Relaxed structures from a DFT study of Li on Ga's site in Ga2O3 (C2/m); at a 4-fold site of Ga

They can include metastable forms, forms that only their symmetry keeps from distorting, and reference structures, such as a clean host or a free molecule. Many lattices were held, and may come from another functional. Learned potentials proposed many of the starting structures, and made any amorphous part.

A supercell with the defect (31 Ga, 1 Li and 48 O atoms, charge +1, net moment 3 μB), relaxed in r2SCAN:
80
Lattice="-7.5171 -1.5199 5.6388 -6.1283 7.5996 -0.0022 -4.7395 -7.5996 -5.6432" pbc="T T T"
O -8.804 -3.035 -5.283
Ga -6.976 -6.084 -4.598
Ga -6.928 -3.042 -4.595
O -5.045 -6.085 -4.308
O -11.154 -1.544 -4.258
Ga -4.062 -4.564 -3.978
Ga -10.124 -3.051 -3.983
Ga -10.189 -0.006 -3.985
O -7.313 -7.607 -3.427
O -7.307 -4.56 -3.429
O -7.295 -1.515 -3.425
O -9.778 -6.084 -2.222
O -9.689 -3.056 -2.208
O -3.597 -1.485 -2.188
O -9.697 0.003 -2.219
O -9.71 3.052 -2.212
Ga -6.821 -4.557 -1.662
Ga -12.961 -3.048 -1.674
Ga -6.853 -1.528 -1.651
Ga -12.951 -0.015 -1.665
Ga -6.852 1.524 -1.619
O -11.913 -4.57 -1.482
O -5.842 -3.033 -1.371
O -11.965 -1.535 -1.367
O -11.973 1.514 -1.374
O -5.883 -0.004 -1.185
O -5.878 3.05 -1.189
Ga -10.062 -1.517 -1.069
Ga -10.076 1.527 -1.071
Ga -10.046 -7.647 -0.991
Ga -10.052 -4.522 -0.986
Ga -3.939 -3.019 -1.049
Ga -3.884 0.042 -1.008
O -8.173 -4.579 -0.363
O -14.285 -3.037 -0.362
O -8.197 -1.534 -0.362
O -14.299 0.017 -0.36
O -1.978 -0.031 -0.356
O -8.214 1.521 -0.361
O -8.19 4.563 -0.365
O -10.252 -0.004 0.331
O -4.001 1.523 0.271
O -10.256 3.043 0.345
O -10.231 -6.087 0.36
O -10.224 -3.041 0.366
O -16.347 -1.522 0.361
O -4.074 -1.517 0.361
Ga -8.396 0 1.013
Ga -8.396 3.043 1.01
Ga -8.317 6.078 1.041
Ga -8.325 -3.03 1.055
Ga -14.466 -1.526 1.057
Ga -14.472 1.521 1.058
O -6.434 -0.012 1.244
O -6.431 3.046 1.242
O -12.539 -4.548 1.339
O -6.422 -3.025 1.381
O -12.574 -1.52 1.391
O -12.58 1.529 1.398
Li -5.337 1.517 1.52
Ga -11.58 0.006 1.637
Ga -11.559 -3.028 1.676
Ga -5.389 -1.517 1.662
Ga -11.572 3.043 1.671
O -8.69 -4.556 2.216
O -8.687 -1.506 2.2
O -14.792 0 2.237
O -8.679 1.52 2.177
O -8.693 4.545 2.197
O -11.096 0.001 3.394
O -11.096 3.005 3.443
O -11.077 6.078 3.436
Ga -8.192 -1.523 3.968
Ga -8.216 1.523 3.951
Ga -14.362 3.058 3.99
O -7.169 0.015 4.158
O -13.331 4.555 4.261
Ga -11.401 1.479 4.627
Ga -11.427 4.531 4.586
O -9.496 1.558 5.277

A supercell with the defect (31 Ga, 1 Li and 48 O atoms, charge +1, net moment 3 μB), relaxed in HSE06:
80
Lattice="-7.5171 -1.5199 5.6388 -6.1283 7.5996 -0.0022 -4.7395 -7.5996 -5.6432" pbc="T T T"
O -8.799 -3.034 -5.275
Ga -6.973 -6.085 -4.599
Ga -6.923 -3.045 -4.597
O -5.042 -6.08 -4.311
O -11.143 -1.54 -4.264
Ga -4.07 -4.561 -3.98
Ga -10.104 -3.025 -3.977
Ga -10.198 0.002 -3.984
O -7.29 -7.61 -3.431
O -7.289 -4.56 -3.432
O -7.275 -1.519 -3.42
O -9.797 -6.082 -2.221
O -9.713 -3.051 -2.203
O -3.622 -1.486 -2.191
O -9.721 0.007 -2.219
O -9.736 3.054 -2.215
Ga -6.822 -4.554 -1.663
Ga -12.954 -3.048 -1.671
Ga -12.952 -0.013 -1.666
Ga -6.844 -1.522 -1.644
Ga -6.839 1.523 -1.613
O -11.916 -4.567 -1.469
O -5.852 -3.033 -1.363
O -11.971 -1.531 -1.37
O -11.983 1.516 -1.378
O -5.89 -0.004 -1.175
O -5.881 3.046 -1.18
Ga -3.944 -3.017 -1.056
Ga -10.068 -1.509 -1.069
Ga -10.084 1.531 -1.077
Ga -10.057 -7.66 -0.973
Ga -10.063 -4.506 -0.965
Ga -3.889 0.043 -1.018
O -8.182 -4.575 -0.375
O -14.29 -3.037 -0.374
O -8.202 -1.526 -0.367
O -14.309 0.019 -0.374
O -1.98 -0.041 -0.37
O -8.217 1.522 -0.367
O -8.19 4.554 -0.372
O -10.26 -0.002 0.339
O -3.985 1.521 0.262
O -10.23 -6.084 0.371
O -10.223 -3.036 0.383
O -16.345 -1.52 0.377
O -4.069 -1.525 0.369
O -10.262 3.04 0.354
Ga -8.417 0.003 1.012
Ga -8.415 3.043 1.007
Ga -8.309 6.076 1.038
Ga -8.322 -3.026 1.063
Ga -14.466 -1.529 1.067
Ga -14.473 1.521 1.061
O -6.418 -0.019 1.249
O -12.536 -4.547 1.34
O -6.413 3.055 1.252
O -6.416 -3.028 1.377
O -12.573 -1.524 1.371
O -12.58 1.526 1.374
Li -5.312 1.516 1.503
Ga -11.598 0.003 1.632
Ga -11.571 -3.026 1.677
Ga -5.372 -1.542 1.665
Ga -11.588 3.034 1.666
O -8.661 -4.555 2.22
O -8.655 -1.499 2.201
O -14.767 0 2.242
O -8.638 1.521 2.177
O -8.664 4.541 2.197
O -11.121 -0.001 3.382
O -11.12 3.001 3.435
O -11.101 6.076 3.438
Ga -8.184 -1.524 3.972
Ga -8.206 1.524 3.955
Ga -14.348 3.049 3.995
O -7.173 0.014 4.168
O -13.334 4.553 4.266
Ga -11.404 1.472 4.616
Ga -11.428 4.523 4.581
O -9.499 1.562 5.261

A supercell with the defect (31 Ga, 1 Li and 48 O atoms, charge +1, net moment 3 μB), relaxed in PBEsol:
80
Lattice="-7.5171 -1.5199 5.6388 -6.1283 7.5996 -0.0022 -4.7395 -7.5996 -5.6432" pbc="T T T"
O -8.81 -3.034 -5.284
Ga -6.987 -6.082 -4.595
Ga -6.934 -3.034 -4.598
O -5.049 -6.085 -4.306
O -11.156 -1.541 -4.264
Ga -4.061 -4.564 -3.978
Ga -10.156 -3.074 -3.997
Ga -10.182 -0.009 -3.997
O -7.308 -7.607 -3.425
O -7.299 -4.554 -3.429
O -7.302 -1.51 -3.431
O -9.744 -6.085 -2.189
O -9.687 -3.059 -2.224
O -3.591 -1.488 -2.192
O -9.698 0 -2.225
O -9.71 3.05 -2.211
Ga -6.823 -4.561 -1.657
Ga -12.964 -3.043 -1.674
Ga -6.853 -1.534 -1.659
Ga -12.953 -0.011 -1.66
Ga -6.854 1.521 -1.62
O -11.933 -4.562 -1.438
O -5.843 -3.036 -1.376
O -11.968 -1.532 -1.361
O -11.973 1.514 -1.363
O -5.877 -0.007 -1.217
O -5.873 3.05 -1.215
Ga -10.061 -1.53 -1.076
Ga -10.071 1.521 -1.068
Ga -10.026 -7.604 -1.043
Ga -10.03 -4.566 -1.041
Ga -3.941 -3.022 -1.046
Ga -3.887 0.039 -1.003
O -14.288 -3.033 -0.361
O -8.195 -1.54 -0.372
O -1.986 -0.032 -0.354
O -8.211 1.519 -0.364
O -8.192 4.569 -0.369
O -8.156 -4.571 -0.346
O -14.281 0.006 -0.339
O -10.22 -3.052 0.349
O -16.345 -1.512 0.346
O -10.241 -0.007 0.331
O -4.015 1.524 0.276
O -10.244 3.042 0.349
O -10.224 -6.089 0.38
O -4.081 -1.516 0.361
Ga -8.326 -3.039 1.044
Ga -8.368 -0.005 1.019
Ga -8.367 3.04 1.018
Ga -8.322 6.074 1.043
Ga -14.466 -1.519 1.05
Ga -14.473 1.52 1.06
O -6.445 -0.006 1.242
O -6.439 3.039 1.23
O -12.54 -4.546 1.341
O -6.422 -3.027 1.381
O -12.566 -1.52 1.399
O -12.572 1.531 1.408
Ga -11.567 0.006 1.638
Li -5.359 1.516 1.587
Ga -11.545 -3.029 1.665
Ga -5.42 -1.492 1.654
Ga -11.563 3.051 1.671
O -8.699 -4.558 2.219
O -8.704 -1.517 2.198
O -14.797 -0.001 2.24
O -8.697 1.516 2.185
O -8.701 4.547 2.199
O -11.086 0.003 3.399
O -11.09 3.013 3.447
O -11.071 6.081 3.425
Ga -8.203 -1.53 3.965
Ga -8.207 1.521 3.952
Ga -14.365 3.061 3.989
O -7.193 0.001 4.202
O -13.337 4.555 4.262
Ga -11.397 1.486 4.633
Ga -11.433 4.549 4.586
O -9.497 1.557 5.28

A supercell with the defect (31 Ga, 1 Li and 48 O atoms, charge +1, net moment 3 μB), relaxed in RPBE:
80
Lattice="-7.5171 -1.5199 5.6388 -6.1283 7.5996 -0.0022 -4.7395 -7.5996 -5.6432" pbc="T T T"
O -8.824 -3.037 -5.295
Ga -7.002 -6.083 -4.587
Ga -6.944 -3.035 -4.587
O -5.057 -6.088 -4.297
O -11.166 -1.549 -4.24
Ga -4.055 -4.567 -3.981
Ga -10.146 -3.081 -3.984
Ga -10.178 -0.013 -3.992
O -7.364 -7.605 -3.414
O -7.356 -4.557 -3.419
O -7.355 -1.512 -3.426
O -9.695 -6.084 -2.226
O -9.625 -3.055 -2.223
O -3.532 -1.49 -2.197
O -9.646 -0.001 -2.23
O -9.654 3.049 -2.223
Ga -6.823 -4.559 -1.66
Ga -12.974 -3.043 -1.679
Ga -6.856 -1.53 -1.664
Ga -12.952 -0.013 -1.662
Ga -6.856 1.523 -1.63
O -11.918 -4.565 -1.492
O -5.83 -3.033 -1.4
O -11.96 -1.536 -1.371
O -11.961 1.514 -1.381
O -5.866 -0.005 -1.243
O -5.863 3.05 -1.241
Ga -10.015 -7.61 -1.052
Ga -3.928 -3.024 -1.056
Ga -10.05 -1.527 -1.08
Ga -10.056 1.522 -1.077
Ga -10.019 -4.56 -1.048
Ga -3.886 0.039 -1.013
O -8.177 -1.534 -0.352
O -8.176 4.564 -0.351
O -8.145 -4.575 -0.337
O -14.276 -3.035 -0.346
O -14.271 0.01 -0.332
O -1.977 -0.026 -0.336
O -8.195 1.519 -0.348
O -10.239 -6.089 0.346
O -10.232 -3.051 0.334
O -16.359 -1.514 0.333
O -4.094 -1.513 0.348
O -10.254 -0.007 0.318
O -4.04 1.525 0.276
O -10.257 3.043 0.331
Ga -8.379 -0.004 1.033
Ga -8.379 3.04 1.032
Ga -8.335 -3.037 1.054
Ga -14.475 -1.52 1.059
Ga -14.48 1.52 1.066
Ga -8.333 6.074 1.053
O -12.544 -4.547 1.345
O -6.45 0.016 1.308
O -6.445 3.017 1.298
O -6.427 -3.019 1.393
O -12.575 -1.518 1.429
O -12.58 1.534 1.434
Ga -11.56 0.009 1.646
Li -5.349 1.515 1.58
Ga -11.538 -3.029 1.671
Ga -5.41 -1.486 1.663
Ga -11.555 3.056 1.675
O -8.753 -4.557 2.22
O -8.761 -1.519 2.205
O -14.855 0.001 2.238
O -8.766 1.517 2.192
O -8.762 4.55 2.205
O -11.024 0.004 3.397
O -11.038 3.016 3.441
O -11.015 6.078 3.423
Ga -8.222 1.52 3.945
Ga -8.215 -1.529 3.961
Ga -14.37 3.058 3.98
O -7.178 0.004 4.151
O -13.333 4.556 4.246
Ga -11.398 1.487 4.623
Ga -11.426 4.548 4.58
O -9.488 1.553 5.296
